Relaxed structures from a DFT study of CH2 adsorbed on Al/Ru-terminated RuAl(110)

They can include metastable forms and reference structures, such as a clean host or a free molecule. Learned potentials proposed many of the starting structures, and made any amorphous part.

A slab (Al32CH2Ru32), relaxed in rev-vdW-DF2 with the first 32 atoms held:
67
Lattice="10.3674 0 0 -3.4558 9.7744 0 0 0 22.5" pbc="T T F"
Ru 0.864 1.222 6
Al 3.456 1.222 6
Ru 6.048 1.222 6
Al 8.639 1.222 6
Al 0 3.665 6
Ru 2.592 3.665 6
Al 5.184 3.665 6
Ru 7.776 3.665 6
Ru -0.864 6.109 6
Al 1.728 6.109 6
Ru 4.32 6.109 6
Al 6.912 6.109 6
Al -1.728 8.553 6
Ru 0.864 8.553 6
Al 3.456 8.553 6
Ru 6.048 8.553 6
Al 0 0 8.116
Ru 2.592 0 8.116
Al 5.184 0 8.116
Ru 7.776 0 8.116
Ru -0.864 2.444 8.116
Al 1.728 2.444 8.116
Ru 4.32 2.444 8.116
Al 6.912 2.444 8.116
Al -1.728 4.887 8.116
Ru 0.864 4.887 8.116
Al 3.456 4.887 8.116
Ru 6.048 4.887 8.116
Ru -2.592 7.331 8.116
Al 0 7.331 8.116
Ru 2.592 7.331 8.116
Al 5.184 7.331 8.116
Ru 0.865 1.221 10.204
Al 3.454 1.213 10.192
Ru 6.045 1.227 10.213
Al 8.646 1.217 10.2
Al 0 3.663 10.217
Ru 2.6 3.667 10.215
Ru 7.77 3.666 10.213
Ru -0.865 6.105 10.211
Al 1.719 6.115 10.207
Ru 4.322 6.101 10.215
Al 6.92 6.114 10.192
Al -1.726 8.551 10.231
Ru 0.868 8.555 10.211
Al 3.458 8.553 10.217
Ru 6.049 8.552 10.204
Al 5.181 3.667 10.252
Ru 7.809 0.012 12.299
Ru 2.63 0.059 12.306
Al 6.933 2.428 12.297
Ru 9.503 2.408 12.299
Al 1.707 2.472 12.338
Al -1.71 4.856 12.337
Ru 0.859 4.905 12.302
Al 3.415 4.916 12.294
Ru 2.574 7.329 12.302
Al 5.151 7.341 12.339
Ru 7.733 7.275 12.307
Al -0.04 7.359 12.346
Al -3.407 9.74 12.332
Al 1.763 9.768 12.337
Ru 4.313 2.442 12.406
Ru 6.046 4.894 12.406
C 5.594 3.374 13.779
H 6.38 2.819 14.347
H 4.955 3.827 14.558

A slab (Al32CH2Ru32), relaxed in rev-vdW-DF2 with the first 32 atoms held:
67
Lattice="10.3674 0 0 -3.4558 9.7744 0 0 0 22.5" pbc="T T F"
Ru 0.864 1.222 6
Al 3.456 1.222 6
Ru 6.048 1.222 6
Al 8.639 1.222 6
Al 0 3.665 6
Ru 2.592 3.665 6
Al 5.184 3.665 6
Ru 7.776 3.665 6
Ru -0.864 6.109 6
Al 1.728 6.109 6
Ru 4.32 6.109 6
Al 6.912 6.109 6
Al -1.728 8.553 6
Ru 0.864 8.553 6
Al 3.456 8.553 6
Ru 6.048 8.553 6
Al 0 0 8.116
Ru 2.592 0 8.116
Al 5.184 0 8.116
Ru 7.776 0 8.116
Ru -0.864 2.444 8.116
Al 1.728 2.444 8.116
Ru 4.32 2.444 8.116
Al 6.912 2.444 8.116
Al -1.728 4.887 8.116
Ru 0.864 4.887 8.116
Al 3.456 4.887 8.116
Ru 6.048 4.887 8.116
Ru -2.592 7.331 8.116
Al 0 7.331 8.116
Ru 2.592 7.331 8.116
Al 5.184 7.331 8.116
Ru 0.859 1.222 10.213
Al 3.457 1.219 10.216
Ru 6.057 1.223 10.215
Al 0.008 3.669 10.192
Ru 2.591 3.661 10.212
Al 5.175 3.671 10.207
Ru 7.777 3.657 10.215
Ru -0.862 6.108 10.204
Al 1.73 6.107 10.231
Ru 4.324 6.112 10.212
Al 6.914 6.109 10.217
Al -1.722 8.548 10.199
Al 3.455 8.543 10.191
Ru 0.866 8.552 10.204
Ru 6.045 8.557 10.213
Al 8.637 1.223 10.251
Al 5.162 0.029 12.338
Al 1.745 2.412 12.338
Ru 4.314 2.461 12.302
Al 6.87 2.473 12.295
Ru 0.821 4.831 12.307
Al 3.416 4.915 12.347
Ru 6.029 4.886 12.302
Al 8.606 4.897 12.339
Ru -2.557 7.343 12.299
Al 0.05 7.296 12.332
Al 5.221 7.324 12.337
Ru 2.631 7.391 12.306
Ru -0.864 9.738 12.298
Al -3.434 9.758 12.298
Ru -0.866 2.45 12.405
Ru 4.311 9.773 12.405
C 9.057 0.925 13.776
H 9.844 0.366 14.34
H 8.425 1.375 14.562

A slab (Al32CH2Ru32), relaxed in rev-vdW-DF2 with the first 32 atoms held:
67
Lattice="10.3674 0 0 -3.4558 9.7744 0 0 0 22.5" pbc="T T F"
Ru 0.864 1.222 6
Al 3.456 1.222 6
Ru 6.048 1.222 6
Al 8.639 1.222 6
Al 0 3.665 6
Ru 2.592 3.665 6
Al 5.184 3.665 6
Ru 7.776 3.665 6
Ru -0.864 6.109 6
Al 1.728 6.109 6
Ru 4.32 6.109 6
Al 6.912 6.109 6
Al -1.728 8.553 6
Ru 0.864 8.553 6
Al 3.456 8.553 6
Ru 6.048 8.553 6
Al 0 0 8.116
Ru 2.592 0 8.116
Al 5.184 0 8.116
Ru 7.776 0 8.116
Ru -0.864 2.444 8.116
Al 1.728 2.444 8.116
Ru 4.32 2.444 8.116
Al 6.912 2.444 8.116
Al -1.728 4.887 8.116
Ru 0.864 4.887 8.116
Al 3.456 4.887 8.116
Ru 6.048 4.887 8.116
Ru -2.592 7.331 8.116
Al 0 7.331 8.116
Ru 2.592 7.331 8.116
Al 5.184 7.331 8.116
Ru 0.864 1.222 10.215
Al 3.455 1.214 10.201
Ru 6.048 1.222 10.219
Al 8.64 1.228 10.2
Al -0.006 3.663 10.2
Ru 2.583 3.652 10.192
Al 5.192 3.673 10.233
Ru 7.775 3.666 10.209
Ru -0.864 6.109 10.219
Al 1.732 6.118 10.234
Ru 4.32 6.109 10.217
Al 6.907 6.099 10.233
Al 3.448 8.546 10.234
Al -1.721 8.556 10.201
Ru 0.865 8.552 10.21
Ru 6.057 8.565 10.192
Al 0.009 0.013 12.345
Ru 7.791 0.068 12.296
Al 1.719 2.431 12.345
Ru 4.304 2.376 12.295
Al 6.872 2.519 12.327
Ru 9.489 2.454 12.305
Ru 0.805 4.85 12.295
Al 3.378 4.778 12.309
Al 8.555 4.899 12.327
Al 0.084 7.319 12.327
Ru -2.533 7.368 12.295
Al 5.261 7.44 12.308
Al 1.767 9.699 12.327
Ru -0.85 9.764 12.306
Ru 5.928 4.972 12.367
Ru 2.712 7.246 12.368
C 4.318 6.109 13.651
H 3.83 5.415 14.366
H 4.809 6.8 14.367
